Simulation summary

| Formula | Symmetry | System | Functional | Remark | Result |
|---|---|---|---|---|---|
| amorphous ternary oxide containing gallium and zinc in a mole ratio of 2 to 1 | - | O atom (bonded to 2 Ga and 1 Zn; 2.94 Å from the defect) at interstitial H (charge -1; as a hydroxyl; nearest metals Ga at 2.5 Å, Zn at 2.5 Å, Zn at 2.5 Å, Zn at 2.6 Å and Ga at 2.7 Å) | LAK on r2SCAN geometries | such values missed their lab check; a learned potential made the glass; metals trap two of the electrons; includes a lasting rearrangement of the glass | quadrupole coupling C_Q of ¹⁷O 5.20 MHz |
| vitreous GeO$_2$ | - | one H2 molecule, at one cell's bottleneck, in a ring of 9 Ge and 9 O atoms, centred 2 Å from the nearest atom of the undisturbed glass, closest contact H to O 2.09 Å | r2SCAN+rVV10 | not checked against measurements; a learned potential made the glass | barrier to permeation (highest point of the easiest path through the glass, relative to the free gas) 0.54 eV; barrier to diffusion (highest point of the easiest path through the glass, relative to the lowest site) 0.69 eV; zero-point correction to the barrier to permeation 0.15 eV |
| an α-In2Se3-type monolayer of GaInS3 (S-Ga-S-In-S from the bottom) | - | relaxed from a polar start, fourfold metal below and sixfold above | LDA | not checked against measurements | theoretical band gap 0.88 eV |
| ZnO | P6$_3$mc | zinc vacancy at the mixed (a+c) threading dislocation, Burgers vector 1/3⟨11-23⟩, line along [0001], glide plane (1-100), lowest core structure found, one defect per 10.4 Å of line | HSE06 on r2SCAN geometries | the same calculation in r2SCAN missed its lab check in Si; may not be converged with the cell's size | binding energy to the dislocation (positive if they attract, Fermi level 0.14 eV above the valence band) 3.99 eV; binding energy to the dislocation (positive if they attract, Fermi level 2.45 eV above the valence band) 2.10 eV |
| bare tetragonal SrTiO3(001), SrO-ended | - | ordered monolayer of the sulfonic acid C4H10O3S (R-SO3H → RSO3* + H*, R = butyl, H* on a surface anion), 3.3 molecules per nm², 1 per cell | r2SCAN+rVV10 on rev-vdW-DF2 geometries | this kind of calculation missed its lab check; such changes were mostly too negative | change in work function on coating (the step in the vacuum level, with no band bending) 1.28 eV |
| Ni transport along the Σ11 (113)/[1$\bar{1}$0] symmetric tilt grain boundary in face-centred cubic Rh | - | - | r²SCAN | this method missed its lab check | energy of the substitutional Ni above the most stable state of Ni there 0.00 eV; energy of the pair of substitutional Ni and a vacancy on Rh sites above the most stable state of Ni there 1.54 eV; energy of the Ni interstitial or interstitialcy above the most stable state of Ni there 2.33 eV |
| OH-terminated anatase TiO$_2$(001) (4.7 terminal OH nm⁻²) | - | O atom (bonded to P, and to Ti of the surface) of intact adsorbed BuPO3H2, coverage 0.78 per nm² | r2SCAN ΔSCF on r2SCAN+rVV10 geometries | its lab check passed, but had no case like this; the real surface's full reconstruction is left out | core-level O 1s binding energy (from the vacuum level of the adsorbate-free surface, calibrated to one measured line) 537.02 eV; core-level O 1s binding-energy shift (relative to the substrate's own line) 1.36 eV; initial-state part of the O 1s shift (relative to the substrate's own line) 0.01 eV; final-state (screening) part of the O 1s shift (relative to the substrate's own line) 1.35 eV |
| the aqueous equilibrium [NbO(C2H3O2)(OH)2(H2O)2] + C2H4O2 ⇌ [NbO(C2H3O2)(C2H4O2)(OH)2(H2O)] + H2O | - | ligand, in any protonation state: acetate | DLPNO-CCSD(T)/CBS//B3LYP-D4 plus ωB97M-V/SMD solvation with no outer waters | not checked against measurements, and ωB97M-V/SMD's mean absolute error on binding constants is 9.3 log units | log10 of the equilibrium constant at 25 °C -1.9 |
| HfSiO$_4$ | I4$_1$/amd | Si-F pair (SiHf–FO), charge 0, spin 1/2, about C1 symmetry, nucleus: O with 2 Si at 1.66 to 1.70 Å and 1 Hf at 2.30 Å, 1.7 Å from the atom with the most spin | HSE06 | - | net p spin on the atom (in its PAW sphere) 0.032 electrons |
| (0001) surface of GaN, three quarters of its topmost gallium atoms capped by NH$_2$ and the remainder by NH$_3$, after exchanging 1.0 NH$_2$ per square nanometer for bromine | - | 1.05 nm² cell | r2SCAN+rVV10 | the polar slab has an unscreened field | number of broken back bonds in the cell 0 |
| an interstitial O2 molecule in amorphous InGaZnO4 | - | - | HISS | a learned potential made the glass; not checked against measurements; it may sooner change its charge at most sites; a lower hop is often missed; one hop doesn't show how mobile it is; the sites that gave a value needn't be typical | standard deviation over sites beside voids of the lowest single-hop barrier (charge 0, O2 moves to another place) 0.77 eV |
| CH₂CCN* → CH₂CC* + N* on θ-CuAl₂(101) (Al/Cu-terminated) | - | - | harmonic transition-state theory on rev-vdW-DF2 | this method missed its lab check on barriers | log10 of the forward rate constant in s⁻¹ (200 °C) 4.7; log10 of the forward rate constant in s⁻¹ (300 °C) 6.1; log10 of the forward rate constant in s⁻¹ (400 °C) 7.0 |
| Ge3≡Ge• dangling bond near the GeO$_2$/Ge(001) interface | - | 0.9 Å into the Ge from interface 1, total charge 0, reaction: Ge• + HF → Ge-F + H | HSE06 | one path at one site in one model; a route with other bond changes is lower; the climb out of an intermediate well exceeds this barrier; more than one step, with one saddle converged; not checked against measurements | reverse barrier 0.03 eV |
| ordered Hf$_{0.5}$Zr$_{0.5}$O$_2$ | Pc | H-F pair ($\mathrm{H_{i}}$–$\mathrm{F_{O}}$), on the O site with 1 Hf + 2 Zr neighbours at a mean 2.11 Å, net spin 1 μB at charge +1 and 0 μB at charge 0, in a metastable form at charge 0 | HISS | one charge is never the lowest (negative U); this method missed its lab check | transition level above valence band (+1/0) 5.98 eV; transition level below conduction band (+1/0) 0.52 eV |
| amorphous ternary oxide containing indium and gallium in a mole ratio of 1 to 5 | - | Ga atom (bonded to 4 O; 3.41 Å from the defect) (the lower in coupling of 2 such) at an O vacancy with two H 4.0 and 5.8 Å away (charge +2; as one H on metal and a hydroxyl; the missing O was bonded to 3 Ga; the metals nearest to the vacant site are Ga at 2.1 Å, Ga at 2.2 Å, Ga at 2.6 Å, Ga at 2.8 Å and Ga at 3.0 Å) | r²SCAN | such values missed their lab check; a learned potential made the glass; includes a lasting rearrangement of the glass | quadrupole coupling C_Q of ⁷¹Ga -23.3 MHz; field-gradient asymmetry η 0.59 |
| Be segregated to the coincidence interface between Cu(111) and Ru(0001) | - | one solute atom per 0.72 nm², matched at 13:12 surface cells, rotated by 16.1°, Ru strained by -2.7% and -2.7% | r²SCAN | not checked against measurements; an idealized interface, with no sites tried inside the Ru | segregation energy from a substitutional site in bulk Cu (negative if bound) (most stable site) -0.28 eV |
| hexagonal La2O3 | P-3m1 | Ca on La's site | DD-RSH-CAM | this charge state isn't settled | distance from the Ca atom to its nearest neighbour, O (charge +2) 2.32 Å; displacement of the Ca atom from the lattice site (charge +2) 0.45 Å |
| monoclinic Ga$_2$O$_3$ | - | Mg-Ge pair (MgGa–GeGa), charge +1, spin 1/2, on the Ga site with 4 O at a mean 1.84 Å and the Ga site with 6 O at a mean 2.00 Å, about C1 symmetry | PBEsol on HSE06 geometries | - | net spin on all the Ga atoms -0.01 electrons; net spin on all the Ge atoms 0.00 electrons; net spin on all the Mg atoms 0.00 electrons; net spin on all the O atoms 1.02 electrons |
| amorphous ternary oxide containing indium and zinc in a mole ratio of 5 to 1 | - | In atom (with a share of the trapped electrons; neighbours O at 2.10, 2.15, 2.19, 2.33 and 2.60 Å; nearest metal In at 3.10 Å; 1.85 Å from the defect) at an O vacancy (charge 0; the missing O was bonded to 3 In; nearest metals In at 1.7 Å, In at 1.8 Å, In at 2.1 Å, In at 3.5 Å and In at 3.8 Å) | r²SCAN | a learned potential made the glass; it may ionize in a larger cell | gain of s electrons in the atom's sphere (relative to the same atom without the defect) 0.07 |
| pristine Cu(111) | - | O atom (in C11H10Co2O5; bonded to C; O-C 1.16 Å; one of 4 alike) of the adsorbed product of the step CCTBA → CO* + C11H10Co2O5* (CCTBA dissociates at its Co-C bond), coverage 1.14 per nm² | r2SCAN+rVV10 | the product may have lower forms | height above the adsorbate-free surface's top heavy atom 2.8 Å |
| amorphous In-Ga-Zn-O (In:Ga:Zn = 3:1:1) | - | O atom (of a hydroxyl; neighbours Ga at 1.92 Å (which has 6 O), Zn at 2.03 Å (5 O), In at 2.59 Å (6 O); H at 0.984 Å; 0.98 Å from the defect) at interstitial H (charge +1; as a hydroxyl; nearest metals Ga at 2.4 Å, Zn at 2.4 Å, Zn at 2.7 Å, In at 3.0 Å and In at 3.2 Å) | r²SCAN | such values missed their lab check; a learned potential made the glass; the sign means little, as η is near 1 | quadrupole coupling C_Q of ¹⁷O 6.20 MHz; field-gradient asymmetry η 0.91 |
| gaseous AsMe2(OSiMe3) | - | name: dimethyl(trimethylsiloxy)arsine | ωB97M-V//ωB97X-D3(BJ) | - | change in the cation's energy on relaxing from the neutral's geometry -0.69 eV |
| Si2H6 adsorbed on Mo(321) precovered with 10.8 F per nm² | - | 1.11 nm² cell | r2SCAN+rVV10//rev-vdW-DF2 | a rough estimate, and no saddle; the path's top lies elsewhere | energy to press the molecule through the layer, relative to the gas 0.20 eV |
| aqueous oxidation of the Si-Si bond of SiF3-SiH2BH3⁻ (a cluster model of boron-doped silicon) by H2O2 | - | 3 further explicit waters, etchant at 1 mol/L, multistep oxidation | ωB97M-V/SMD//B3LYP-D4 | this method missed its lab check; the change with temperature is unreliable | Gibbs energy barrier at 80 °C (largest rise from the reactants or any minimum reached first) 103.0 kJ/mol; log10 of the Eyring rate per bond in s⁻¹ (80 °C, 1 mol/L of etchant) -2.4 |
| 1L-MoS$_2$ | - | one impact of a neutral 25 eV Cl atom, incident along the normal, on a line that passes 1.44 Å from S at the top and 1.89 Å from S at the top, slab at 0 K | r²SCAN | not checked against measurements; a longer run might end differently; one trajectory, not a mean | lasting energy change (of the relaxed slab holding the Cl and whatever left it, at rest, over the untouched slab and the free projectile) -0.70 eV |
| SiCl$_2$OC(CH$_3$)(CHC(CH$_3$)(O))(ads) → acac(ads) + SiCl$_2$(ads) on CoSi$_2$(110) (Co/Si-terminated) | - | acac: acetylacetonate | optB88-vdW//rev-vdW-DF2 | not checked against measurements | reaction energy (each species adsorbed separately) 0.23 eV |
| non-crystalline SiO$_2$ with free OH at an areal density of 1.4 nm⁻² | - | etch step (*O)3Si(OH) + HF(g) + H2O(g) → (*O)3SiF + H2O(g) + H2O(g) (HF replacing OH, with H2O as the proton's relay), at the Si that starts bonded to O at 1.62, O at 1.63, O at 1.65 and O at 1.66 Å, whose 1.62 Å bond breaks, 1.45 nm² cell | HSE06-D3(BJ)//r2SCAN+rVV10 with a ωB97M-V cluster correction | not checked against measurements; one patch of a glass that a learned potential made; one site of one small amorphous model; the surface is metastable, as it has a lower form | co-adsorption energy of both molecules before reaction (negative if bound) -1.19 eV; reaction energy (from the separated reactants to the separated products) -0.37 eV; reaction energy (from the separated reactants to the adsorbed products, before desorption) -1.06 eV; desorption energy of both gaseous products 0.68 eV |
| Mo$_3$Al | Pm$\bar{3}$n | vacancy-mediated migration of Ag, on Mo's site, paired with a vacancy of Mo | PBEsol on r2SCAN geometries | not checked against measurements; an upper bound; activation energies built on it missed their lab check | migration barrier (along [010]) 3.69 eV; upper bound on the migration barrier (in all three dimensions) 4.19 eV; top of the highest hop in which the guest moves (above the lowest guest-vacancy pair) 2.48 eV |
| Si(110), with one H on each top Si atom, then modified (added HCl: 3.2 per nm²) | - | recoil ejection of SiHCl2 from the surface, kick along the outward normal to the group SiHCl2 as a whole, which has 1 Si-Si bond to the surface and whose Si lies 1.43 Å below the highest atom, 1.25 nm² cell at 0 K, one trajectory after a recoil of 5.125 eV | r2SCAN molecular dynamics | - | gain in potential energy (at 18.39 fs) 0.60 eV; gain in potential energy (at 35.99 fs) 1.21 eV; gain in potential energy (at 55.79 fs) 1.92 eV; gain in potential energy (at 82.19 fs) 3.01 eV; gain in potential energy (at 117.39 fs) 3.79 eV |
| wurtzite AlN | - | Y-Sc pair (YAl–ScAl), in its lowest form at each charge | DD-r2SCAN | not checked against measurements | relaxation volume (charge -1, Fermi level at the valence band top) 22.2 Å³; relaxation volume (charge -1, Fermi level at the conduction band bottom) 15.2 Å³; slope of the formation energy with tensile biaxial strain in the (001) plane (charge -1, Fermi level at the valence band top) -599 meV/%; slope of the formation energy with tensile strain under uniaxial stress along [100] (charge -1, Fermi level at the valence band top, minimum over orientations) -233 meV/%; slope of the formation energy with tensile strain under uniaxial stress along [100] (charge -1, Fermi level at the valence band top, maximum over orientations) -197 meV/% |
| TS of the ligand exchange IrH$_3$F$_3$(g) + SiH$_4$(g) → IrH$_4$F$_2$(g) + SiH$_3$F(g) | - | quartet path, step 1 of 2 | ωB97X-D3(BJ) | - | Si-F distance (bond that the reaction forms) 1.72 Å; Si-F Mayer bond order (bond that the reaction forms) 0.74 |
| zinc-blende GaP | F-43m | Mg on Ga's site next to O on P's site, charge 0, C3v symmetry, local vibrational mode: the highest of 2, shared by the defect's Mg and O | RPBE at r2SCAN's lattice | the cell may be too small; may lie within the host's longitudinal optical band | harmonic wavenumber (64-site cell, one k-point) 423 cm-1 |